Crystal, Case, Theory, Remark, Result
a-InGaO (In:Ga = 1:5), "O atom (bonded to 1 In and 2 Ga; 3.10 Å from the defect) at interstitial H (charge -1; as a hydroxyl; nearest metals Ga at 2.3 Å, Ga at 2.4 Å, In at 2.6 Å, Ga at 2.8 Å and Ga at 3.0 Å)", LAK on r²SCAN geometries, "such values missed their lab check; a learned potential made the glass; metals trap two of the electrons, and in HSE06 such forms are almost never as stable as charge +1", quadrupole coupling C_Q of ¹⁷O 4.44 MHz
amorphous oxide with a metal composition of In:Ga:Zn = 1:1:4, "O atom (bonded to 2 Ga and 1 Zn; 3.82 Å from the defect) at interstitial H (charge +1; as a hydroxyl; nearest metals Zn at 2.5 Å, In at 2.6 Å, Ga at 2.7 Å, In at 2.8 Å and Zn at 2.9 Å)", HSE06 on r²SCAN geometries, such values missed their lab check; a learned potential made the glass, quadrupole coupling C_Q of ¹⁷O -4.69 MHz
a-InGaO (In:Ga = 1:2), "O atom (bonded to 3 Ga; 3.81 Å from the defect) (the higher in coupling of 2 such) at an O vacancy holding two H (charge 0; as two H on metals; the missing O was bonded to 4 Ga; nearest metals Ga at 1.6 Å, Ga at 2.1 Å, Ga at 2.3 Å, Ga at 2.3 Å and Ga at 3.2 Å)", LAK on r²SCAN geometries, such values missed their lab check; a learned potential made the glass, quadrupole coupling C_Q of ¹⁷O 5.42 MHz
amorphous Ga-Zn oxide (Ga:Zn = 1:2), "O atom (bonded to 2 Ga and 1 Zn; 2.75 Å from the defect) (the higher in coupling of 2 such) at an O vacancy (charge +2; the missing O was bonded to 1 Ga and 2 Zn; nearest metals Zn at 2.1 Å, Ga at 2.5 Å, Zn at 2.5 Å, Ga at 2.6 Å and Ga at 3.7 Å)", HSE06 on r²SCAN geometries, such values missed their lab check; a learned potential made the glass, quadrupole coupling C_Q of ¹⁷O 5.31 MHz
underdense amorphous InGaZnO4 of density 5.24 g/cm³, "O atom (bonded to 2 In and 2 Zn at 1.98 to 2.19 Å), quenched structure 5, no defects", HSE06 on r²SCAN geometries, such values missed their lab check; a learned potential made the glass, quadrupole coupling C_Q of ¹⁷O 2.46 MHz
a-GaZnO (Ga:Zn = 2:1), "O atom (bonded to 2 Ga and 1 Zn; 3.53 Å from the defect) at interstitial H (charge -1; as H on metal; nearest metals Ga at 1.6 Å, Ga at 2.1 Å, Ga at 2.9 Å, Zn at 3.1 Å and Zn at 3.2 Å)", r2SCAN, such values missed their lab check; a learned potential made the glass; usually not the lowest form at this charge; includes a lasting rearrangement of the glass, quadrupole coupling C_Q of ¹⁷O 3.77 MHz; field-gradient asymmetry η 0.72
amorphous oxide with a metal composition of In:Ga:Zn = 1:1:2, "O atom (bonded to 1 In and 2 Zn; 3.21 Å from the defect) at an O vacancy holding one H (charge +1; as H on metal; the missing O was bonded to 1 In, 1 Ga and 2 Zn; nearest metals Zn at 2.0 Å, Zn at 2.0 Å, In at 2.2 Å, Ga at 2.5 Å and Zn at 3.4 Å)", r2SCAN, such values missed their lab check; a learned potential made the glass, quadrupole coupling C_Q of ¹⁷O 3.82 MHz; field-gradient asymmetry η 0.62
amorphous In-Ga-Zn oxide (In:Ga:Zn = 4:2:3), "O atom (bonded to 3 In and 1 Zn; 3.16 Å from the defect) at an O vacancy holding one H (charge +1; as H on metal; the missing O was bonded to 3 In; nearest metals In at 2.0 Å, In at 2.2 Å, In at 2.2 Å, Ga at 3.0 Å and Zn at 3.1 Å)", r2SCAN, such values missed their lab check; a learned potential made the glass, quadrupole coupling C_Q of ¹⁷O -3.87 MHz; field-gradient asymmetry η 0.46
amorphous oxide with a metal composition of In:Ga:Zn = 10:1:1, "O atom (bonded to 4 In at 2.11 to 2.33 Å), quenched structure 1, no defects", HSE06 on r²SCAN geometries, "such values missed their lab check; a learned potential made the glass; the sign means little, as η is near 1", quadrupole coupling C_Q of ¹⁷O -2.40 MHz
amorphous oxide with a metal composition of In:Ga:Zn = 2:1:1, "O atom (bonded to 1 In, 2 Ga and 1 Zn at 1.85 to 2.24 Å), quenched structure 2, no defects", r²SCAN with semicore states, such values missed their lab check; a learned potential made the glass, quadrupole coupling C_Q of ¹⁷O 2.77 MHz
non-crystalline In2O3, "O atom (bonded to 4 In; 3.89 Å from the defect) at interstitial H (charge +1; as a hydroxyl; nearest metals In at 2.6 Å, In at 2.8 Å, In at 2.9 Å, In at 3.2 Å and In at 3.3 Å)", r2SCAN, such values missed their lab check; a learned potential made the glass, quadrupole coupling C_Q of ¹⁷O -2.07 MHz; field-gradient asymmetry η 0.18
a-InGaO (In:Ga = 1:1), "O atom (bonded to 2 In at 2.00 to 2.04 Å), quenched structure 4, no defects", r²SCAN with semicore states, such values missed their lab check; a learned potential made the glass, quadrupole coupling C_Q of ¹⁷O 5.79 MHz